Computed values

At the r²SCAN+rVV10 level, RbPuH₂Cl₈ (space group P1̄, No. 2) shows a magnetisation of 0.10 T.
According to DFT-r2SCAN, ScZrTi (space group P6̄m2, No. 187) has a magnetisation of 0.088 T and a spin polarisation at Fermi level of -39 %.
According to r²SCAN+U+rVV10, Cs4LiMn3Br12 (space group Im-3m) has a magnetisation of 0.27 T and a spin polarisation at Fermi level of 100 %.
At the r²SCAN+U+rVV10 level, Ra₂CuBr₆ (space group P2₁/c, No. 14) shows a magnetisation of 0.039 T.
According to r²SCAN+rVV10, Ag₂MnGaSe₄ (space group I4̄, No. 82) has a magnetisation of 0.24 T and a spin polarisation at Fermi level of 100 %.
At the r²SCAN+rVV10 level, C₂₀H₃₂Cl₂CuN₄O₁₂ (space group P1̄, No. 2) shows a magnetisation of 0.018 T.
At the DFT-r2SCAN level, MnNi₅As (space group P4/mmm, No. 123) shows a magnetisation of 0.68 T and a spin polarisation at Fermi level of -20 %.
At the DFT-r2SCAN level, La5Ir2Ag (space group I4/mcm) shows a magnetisation of 0.041 T and a spin polarisation at Fermi level of 8 %.